When trigonal TlTaTeO6 (space group P312, No. 149) is calculated with r2SCAN+SOC, the spin splitting of the valence band is 0.00 meV, the conduction band spin-splitting energy is 0.00 meV and the spin-splitting coefficient α for conduction electrons is 0.08 eV Å.
When Ca2NAt (space group P63/mmc) is calculated with r2SCAN+SOC, the spin splitting of the valence band is 0.00 meV, the VB spin-splitting coefficient α is 0.00 eV Å, the conduction band spin-splitting energy is 0.00 meV and the spin-splitting coefficient α for conduction electrons is 0.00 eV Å.
When rhombohedral Na4ScRh3O8 (space group R-3m, No. 166) is calculated with r2SCAN+SOC, the spin splitting of the valence band is 0.00 meV, the VB spin-splitting coefficient α is 0.00 eV Å, the conduction band spin-splitting energy is 0.00 meV and the spin-splitting coefficient α for conduction electrons is 0.00 eV Å.
We ran r2SCAN+SOC on rhombohedral ThNF (space group R-3m, No. 166) and found that its spin splitting of the valence band is 0.00 meV, its VB spin-splitting coefficient α is 0.00 eV Å, its conduction band spin-splitting energy is 0.00 meV and its spin-splitting coefficient α for conduction electrons is 0.00 eV Å.